{"compound": "baddeleyite (zirconia)", "system": "N_O-Ti_Zr associate, charge +2, spin 1/2, on the O site with 3 Zr at a mean 2.09 Å, about C1 symmetry, nucleus: O with 1 Ti at 1.94 Å and 2 Zr at 2.14 to 2.23 Å, 2.47 Å from the atom with the most spin", "method": "hybrid DFT (HSE06)", "principal ¹⁷O hyperfine value (smallest in size) [MHz]": -3.02, "principal ¹⁷O hyperfine value (middle in size) [MHz]": -3.51, "principal ¹⁷O hyperfine value (largest in size) [MHz]": -29.7, "core-polarization part of the isotropic ¹⁷O hyperfine coupling [MHz]": 7.47}
{"compound": "monoclinic HfO2", "space_group": "P21/c", "system": "Nb on Hf's site next to interstitial O, charge 0, spin 1/2, about C1 symmetry, nucleus: O with 1 O at 2.03 Å and 3 Hf at 2.08 to 2.20 Å, 2.03 Å from the atom with the most spin", "method": "hybrid DFT (HSE06)", "remark": "this charge is never the stable one", "principal ¹⁷O hyperfine value (smallest in size) [MHz]": 13.7, "principal ¹⁷O hyperfine value (middle in size) [MHz]": 14.4, "principal ¹⁷O hyperfine value (largest in size) [MHz]": -183, "core-polarization part of the isotropic ¹⁷O hyperfine coupling [MHz]": 57.1}
{"compound": "alpha-alumina", "space_group": "No. 167", "system": "Be_Al center, charge 0, spin 1/2, about C1 symmetry, nucleus: O with 3 Al at 1.79 to 1.86 Å, 2.7 Å from the atom with the most spin", "method": "hybrid DFT (HSE06)", "principal ¹⁷O hyperfine value (smallest in size) [MHz]": 0.74, "principal ¹⁷O hyperfine value (middle in size) [MHz]": 0.81, "principal ¹⁷O hyperfine value (largest in size) [MHz]": -13.0, "core-polarization part of the isotropic ¹⁷O hyperfine coupling [MHz]": 3.52}